Simulation summary

DFT-LDA gives the antipolar Pbca phase of Hf0.5Zr0.5O2 with 3.12% of the cations replaced by Al, another 3.12% by Y and 1.56% of the O atoms removed for charge compensation (cell and ions relaxed to zero stress, single Hf15Zr15AlYO63 SQS cell) (remark: not checked against measurements) an energy relative to the polar Pca21 phase of -17.3 meV per formula unit.
GGA-PBEsol predicts that P42/nmc tetragonal Hf0.5Zr0.5O2, Lu on 12.5% of cation sites, compensating O vacancies on 3.12% of O sites (cell and ions relaxed to zero stress, single Hf14Zr14Lu4O62 SQS cell) (remark: the same calculation in r2SCAN+rVV10 missed its lab check) has an energy relative to the polar Pca21 phase of -8.4 meV per formula unit.
r2SCAN meta-GGA gives the antipolar Pbca phase of HfO2 with 12.5% of the cations replaced by Al, another 6.25% by Ce and 3.12% of the O atoms removed for charge compensation (cell and ions relaxed to zero stress, single Hf26Al4Ce2O62 SQS cell) (remark: not checked against measurements) an energy relative to the polar Pca21 phase of -5.6 meV per formula unit.
r2SCAN meta-GGA gives monoclinic (P21/c) HfO2 with Al on 12.5% of the cation sites and compensating vacancies on 3.12% of the O sites, with the dopants filling adjacent cation planes in turn, normal to the polar phase's a axis (stress-free, Hf28Al4O62 cell) (remark: not checked against measurements) an energy relative to the polar Pca21 phase of -69.5 meV per formula unit.
r²SCAN+rVV10 predicts that (In, Nb) co-doped monoclinic HfO2 (P21/c) with 12.5% In and 12.5% Nb on the cation sites (cell and ions relaxed to zero stress, single Hf24In4Nb4O64 SQS cell) (remark: not checked against measurements) has an energy relative to the polar Pca21 phase of -29.9 meV per formula unit.
HSE06 on r²SCAN+rVV10 geometries predicts that P42/nmc tetragonal Hf0.5Zr0.5O2, Be on 6.25% of cation sites, compensating O vacancies on 3.12% of O sites (cell and ions relaxed to zero stress, single Hf15Zr15Be2O62 SQS cell) (remark: the same calculation in r2SCAN+rVV10 missed its lab check) has an energy relative to the polar Pca21 phase of -4.8 meV per formula unit.
r2SCAN meta-GGA predicts that Ce-doped monoclinic HfO2 (P21/c) with 12.5% of the cations substituted and the dopants clustered on neighboring sites (Hf28Ce4O64 supercell, cell shape and volume relaxed to zero stress) (remark: not checked against measurements) has an energy relative to the polar Pca21 phase of -31.9 meV per formula unit.
GGA-PBEsol gives non-polar orthorhombic (Pbcn) HfO2 with Zr on 50% of the cation sites, with the dopants filling adjacent cation planes in turn, normal to the polar phase's a axis (Hf16Zr16O64 supercell, cell shape and volume relaxed to zero stress) (remark: not checked against measurements) an energy relative to the polar Pca21 phase of 85.9 meV per formula unit.
r2SCAN meta-GGA predicts that antipolar orthorhombic (Pbca) Hf0.5Zr0.5O2 with Gd on 18.8% of the cation sites and compensating vacancies on 4.69% of the O sites (stress-free, one quasi-random Hf13Zr13Gd6O61 cell) (remark: not checked against measurements; the polar phase is strongly distorted; a more distorted form of the stress-free polar phase is lower; the antipolar phase is strongly distorted; a more distorted form of the stress-free antipolar phase is lower) has an energy relative to the polar Pca21 phase of -26.1 meV per formula unit.
GGA-PBEsol gives Nb,N-codoped t-HfO2 (P42/nmc) with 3.12% Nb on the cation sublattice and 1.56% N on the anion sublattice (cell and ions relaxed to zero stress, single Hf31NbO63N SQS cell) (remark: the same calculation in r2SCAN+rVV10 missed its lab check) an energy relative to the polar Pca21 phase of 70.8 meV per formula unit.
DFT-LDA predicts that (Y, Nb) co-doped monoclinic HfO2 (P21/c) with 3.12% Y and 3.12% Nb on the cation sites (cell and ions relaxed to zero stress, single Hf30YNbO64 SQS cell) (remark: not checked against measurements) has an energy relative to the polar Pca21 phase of -46.2 meV per formula unit.
DFT-LDA gives the non-polar Pbcn phase of HfO2 with 3.12% of the cations replaced by Al and 3.12% by Ta (cell and ions relaxed to zero stress, single Hf30AlTaO64 SQS cell) (remark: not checked against measurements) an energy relative to the polar Pca21 phase of 96.4 meV per formula unit.